ωB97M-V/SMD//B3LYP-D4 predicts that Si-H bond oxidation of SiF3-H by H2O2/NH3 in water (3 extra waters included explicitly, relative to the preassociated etchant at 1 M, multistep oxidation path) (remark: this method missed its lab check; probably too high, as this functional overestimates saddles with a long O-O bond) has an electronic energy of the third transition state relative to the separated reactants (H-O forms, Si-H breaks, O-O breaks and H transfer) of -10.4 kJ/mol.

ωB97M-V/SMD//B3LYP-D4 gives the aqueous cleavage of the Si-Si bond of Si(SiH3)F2-SiH3 (a cluster model of silicon) by HF2⁻ (6 further explicit waters, etchant at 1 mol/L, associative path) (remark: this method missed its lab check; no saddle was found, so a constrained structure stands in for it) an electronic energy of the third transition state relative to the separated reactants (Si-Si breaks) of -15.0 kJ/mol.